First-principles data

amorphous 5:1:6 indium-gallium-zinc oxide, Zn atom (bonded to 4 O; 2.90 Å from the defect) (the higher in coupling of 2 such) at interstitial H (charge -1; as H on metal; nearest metals Zn at 1.7 Å, Zn at 1.8 Å, Zn at 2.9 Å, Zn at 2.9 Å and In at 3.1 Å) / HSE06 on r²SCAN geometries (remark: such values missed their lab check; a learned potential made the glass; usually not the lowest form at this charge) / ⁶⁷Zn NMR quadrupolar coupling parameter C_Q 21.3 MHz
amorphous 4:2:3 indium-gallium-zinc oxide, hydroxyl's O at interstitial H (charge +1) / r²SCAN ΔSCF (remark: a learned potential made the glass; some sites aren't minima in HSE06; some sites include a lasting rearrangement of the glass) / 1σ spread of the O 1s core-level binding-energy shift over 24 sites 0.35 eV
decomposition HCOOH* → HCO* + OH* at 1.8 (EtCp) nm⁻² precoverage on Ru(10-15), 1.69 nm² cell / rev-vdW-DF2 (remark: this method missed its lab check on clean surfaces' barriers; the clean surface's cell may differ in width) / change in apparent activation energy relative to the clean surface, both measured from the gas phase 0.08 eV
gas-phase reaction MoCp2 + Si(OH)2(OSiH3)2 → MoH(OSi(OH)(OSiH3)2)Cp2, second reactant: a molecular model of a geminal silanol; surface modeled: silica / PBE0-D3(BJ)//ωB97X-D3(BJ) (remark: not checked against measurements) / ΔH‡(298 K) relative to separated reactants on the triplet surface 68.2 kJ mol⁻¹
a-Ga-Zn-O (cation ratio Ga:Zn = 1:5), O atom (bonded to 4 Zn at 1.95 to 2.08 Å) (the lower in coupling of 2 such), defect-free, quenched sample 4 / LAK on r²SCAN geometries (remark: such values missed their lab check; a learned potential made the glass) / nuclear quadrupole coupling constant C_Q of ¹⁷O -1.42 MHz
bare Ir(111), ordered monolayer of the phosphonic acid C12H11O3P (R-PO(OH)2 → RPO3H* + ½ H2, R = biphenyl-4-yl), 3.93 molecules per nm², 2 per cell / rev-vdW-DF2 (remark: this kind of calculation missed its lab check; such changes were mostly too negative) / coating-induced work function change -2.15 eV
amorphous In-Zn oxide (In:Zn = 2:1), O atom (bonded to 2 In and 2 Zn; 3.13 Å from the defect) at an O vacancy holding one H (charge +1; as H on metal; the missing O was bonded to 4 In; nearest metals In at 2.1 Å, In at 2.2 Å, In at 2.4 Å, In at 2.8 Å and Zn at 3.7 Å) / LAK on r²SCAN geometries (remark: such values missed their lab check; a learned potential made the glass; the structure isn't a minimum in HSE06; the sign means little, as η is near 1) / nuclear quadrupole coupling constant C_Q of ¹⁷O 1.89 MHz
HfSiO4 (I41/amd), Co on Hf's site, in its lowest form at each charge / r²SCAN (remark: not checked against measurements) / double acceptor level (-/2-) above E<sub>v</sub> 2.13 eV / pressure coefficient of the (-1/-2) charge transition level with respect to the valence band edge 35 meV/GPa / ∂(E<sub>CBM</sub> − ε(-1/-2))/∂P -11 meV/GPa
diffusion of the interstitial N along the coincidence interface of NiAl(110) with Ta-terminated WC-type TaN(0001), matched at 13:20 surface cells, rotated by 16.1°, TaN strained by 1.5% and -0.6% / RPBE (remark: the same calculation in r2SCAN missed its lab check; an idealized interface) / defect segregation energy with respect to bulk NiAl (negative = bound) -2.63 eV
RuH<sub>2</sub>(PF<sub>3</sub>)<sub>4</sub> adsorbed on RuAl(110) exposing both Al and Ru atoms / rev-vdW-DF2 (remark: a pose with a barely broken bond is lower; some starts fell apart, so it may be short-lived) / ZPE change on adsorption -0.08 eV / total net Bader charge summed over the adsorbate atoms -0.46 e / adsorption-induced work function change at a coverage of one adsorbate per 1.77 nm² 0.07 eV / highest unscaled harmonic adsorbate frequency ω<sub>max</sub> 1197 cm⁻¹
C on Si's site near the interface of SiO2 on the polar faces of 4H-SiC, 2.3 Å into the amorphous SiO2 from interface 2, the C face, (000-1), of 4H-SiC against SiO2, at a site bonded to 4 O / HSE06 (remark: one site in one model; includes a wider rearrangement of the stack; involves a charge that breaks a bond of the interface's own; not converged with the cell's size; this method missed its lab check) / effective correlation energy U (negative for negative-U behavior), charge state 0 3.07 eV / effective correlation energy U (negative for negative-U behavior), charge state -1 -0.47 eV
α-AlF<sub>3</sub>(01-12) with one extra AlF<sub>3</sub> formula unit, added Al atom (originally bonded to 5 F) carrying 1 en (en = ethylenediamine), 1.92 nm² cell / r²SCAN+rVV10 / atomic charge of Al from Bader analysis 2.60 e / total Bader charge of the ligands 0.10 e / Δz(Al), outward positive 0.63 Å / shortest surface bond of the Al atom 1.79 Å / residual coordination number of the Al atom to the surface 2
β-phase Si<sub>3</sub>N<sub>4</sub>(0001) with surface group densities of 6.0 nm⁻² (NH<sub>2</sub>) and 6.0 nm⁻² (NH), reaction N-H* + SbCl3 → N-SbCl2* + HCl (first ligand exchange), 1.50 nm² cell / RPBE//r²SCAN+rVV10 (remark: not checked against measurements) / pre-reaction adsorption energy, negative when bound -0.08 eV / reaction energy with both reactants and products at infinite separation 1.18 eV / reaction energy from separated reactants to separated products, best site found 0.75 eV
Ta<sub>2</sub>N (P-3m1, no. 164), freestanding NW (wire axis ∥ [0001], D = 1.02 nm), 30 atoms per repeat, as Ta20N10 / RPBE on rescaled r²SCAN geometries (remark: not checked against measurements) / per-atom excess energy E<sub>exc</sub> vs. bulk (0 K) 0.868 eV atom⁻¹ / effective surface energy γ<sub>eff</sub> at 0 K (excess energy per nominal area) 2.61 J m-2
ligand redistribution HfI<sub>4</sub>(g) + GeH<sub>4</sub>(g) → HfHI<sub>3</sub>(g) + GeH<sub>3</sub>I(g) / ωB97M-V//ωB97X-D3(BJ) (remark: not checked against measurements) / activation enthalpy at 298 K relative to the separated reactants on the singlet surface 122.2 kJ mol⁻¹
Ge dangling bond back-bonded to three Ge atoms near the GeO<sub>2</sub>/Ge(110) interface, 0.9 Å into the Ge from interface 1 / HISS (remark: one site in one model; the same calculation in HSE06 failed its lab check on Si and SiC) / effective correlation energy U (negative for negative-U behavior), charge state 0 0.54 eV